Simulation summary

- Rb2Pd3Se4 [Fmmm, no. 69]: r²SCAN+rVV10 calculated VBM–CBM gap 0.95 eV
- Li3SrGeN2 [P21/m]: GGA-PBEsol ω_p,min over all directions 0.43 eV, ω_p (maximum over directions) 4.80 eV, square root of the Fermi-surface average of v_F² 7.62 10⁵ m/s, ρλ figure of merit 46.0 10⁻¹⁶ Ω m², ρλ along the best axis 16.2 10⁻¹⁶ Ω m², net transport spin polarization along the majority-spin direction 0.0 %
- AcBiSe [I4/mmm, no. 139]: r²SCAN, from the optical spectrum free-carrier plasma energy 4.33 eV
- V2SnC MAX phase [P63/mmc]: r²SCAN (remark: the magnetic order is undecided) magnetization M 0.00 μ_B/atom
- RbAgSe [Cmcm, no. 63]: r²SCAN density 4.64 g/cm^3, ΔE vs. competing phases 20 meV atom⁻¹, energy of cohesion 2.84 eV atom⁻¹
- Zr2Se3 [R3m]: r²SCAN+D4 (remark: the magnetic order is undecided) maximum on-site magnetic moment 0.36 μB, magnetization 0.17 T, absolute DOS spin polarization at E_F 37 %, FM stabilisation energy against the most favourable competing order 2 meV per magnetic atom
- defect chalcopyrite CdAl2Te4: r²SCAN+rVV10 (remark: without LO-TO splitting) highest-frequency Γ mode without LO–TO splitting 331 cm^-1
- rock-salt magnesium telluride: r²SCAN+rVV10 DOS effective mass of electrons m_de 0.53 m0, effective electron mass m_n* in the direction of lowest mass 0.24 m0, electron effective mass in the heaviest direction 0.24 m0, interband spacing to the next-higher band at the electron band edge 2.52 eV, m*_DOS,h 4.10 m0, minimum eigenvalue of the hole effective-mass tensor 0.58 m0
- LuY2C6 [I4/mmm, no. 139], wavelength: 633, thickness: 10: GGA-PBE minimum plasma frequency over polarization directions 6.39 eV, width of the transparency window above the lowest plasmon 0.43 eV, R at 633 nm 94 %, plasmonic figure of merit −ε′/ε″ at 633 nm 10.56, L* 96, redness (a*) -11
- NaPH2S4 [P21]: r²SCAN formation enthalpy -0.48 eV atom⁻¹
- BaMg2Se3 [Cmc2_1, no. 36]: r²SCAN magnetization M 0.00 μ_B/atom
- BaPd2Bi2 [P4/nmm, no. 129]: r²SCAN magnetization M 0.00 μ_B/atom
- BaSnS2 [Cc, no. 9]: DD-RSH-CAM with spin-orbit coupling calculated VBM–CBM gap 2.49 eV [experiment: BaSnS2 (monoclinic, P21/c): band gap = 2.4 eV]
- PtHfSe2S2 [R-3m, no. 166]: r²SCAN+D4 bulk modulus B 36 GPa
- BaHS(BH4) [Cm, no. 8]: r²SCAN V/N 14.7 Å³/atom
- Lu2AsO4(N3) [P-1, no. 2]: r²SCAN+rVV10 V/N 13.8 Å³/atom
- rubidium tetrafluoroborate (RbBF4) [I4_1/amd, no. 141]: r²SCAN+rVV10 magnetization M 0.00 μ_B/atom
- LiZn2 [I4/mmm, no. 139]: r²SCAN calculated VBM–CBM gap 0.00 eV
- Mo7Mn [Im-3m], transition: Curie: PBE linear response Weiss temperature from linear-response exchange parameters 432 K
- CdAlCl4 [P-1]: HSE calculated smallest valence-to-conduction band separation at the same k-point 4.12 eV
- Pd5HgAs [P4/mmm, no. 123]: r²SCAN V/N 16.3 Å³/atom
- La6ScTl [Fm-3m]: anisotropic Eliashberg theory in PBEsol superconducting transition temperature from anisotropic Eliashberg theory 3.7 K
- Sc2CS [R-3m]: r²SCAN+rVV10 magnetization M 0.00 μ_B/atom
- RaBe2O3 [P-62m, no. 189]: r²SCAN V/N 14.3 Å³/atom
- Zr6OsSb2 [P-62m, no. 189]: r²SCAN formation enthalpy -0.65 eV atom⁻¹
- CsCuMgS2 [I-4m2]: HSE calculated smallest valence-to-conduction band separation at the same k-point 3.23 eV
- stibioclaudetite (SbAsO3): r²SCAN+rVV10 density 5.00 g/cm^3, ΔE vs. competing phases 36 meV atom⁻¹, energy of cohesion 4.23 eV atom⁻¹
- LuSiS [P4/nmm, no. 129]: r²SCAN density 6.88 g/cm^3, ΔE vs. competing phases 108 meV atom⁻¹, energy of cohesion 5.36 eV atom⁻¹, density of states at the Fermi level 0.27 per eV per atom
- Tl2Hg(SeO3)2 [R-3m, no. 166]: HSE calculated VBM–CBM gap 3.30 eV
- RbTl2F3 [I4/mmm]: HSE calculated smallest valence-to-conduction band separation at the same k-point 3.83 eV
- ThPb3 [Pm-3m]: r²SCAN+rVV10 density 12.32 g/cm^3, ΔE vs. competing phases -9 meV atom⁻¹, energy of cohesion 4.25 eV atom⁻¹, density of states at the Fermi level 0.74 per eV per atom [experiment: density = 12.38 g/cm³ (L12, 298 K, X-ray powder diffraction)]
- tetragonal CsAuBr3 perovskite [I4/mmm, no. 139]: r²SCAN+rVV10 formation enthalpy -1.03 eV atom⁻¹